Calculated properties

α-alumina, substitutional P impurity at the O site, charge state 0, total spin 1/2, approximate point group C2 / HSE06 / net spin on all the Al atoms 0.10 electrons / net spin on all the O atoms 0.26 electrons / net spin on all the P atoms 0.64 electrons